Simulation summary

crystal  symmetry  case  method  result
SiGe5N8  #82  biaxially strained by +2% in the (001) plane, cell otherwise fixed  DFT (PBE)  calculated bandgap energy 1.53 eV
CuLi2Sb  #216  +2% isotropic strain within the (001) plane  DFT (r2SCAN)  volume per atom 16.0 Å^3/atom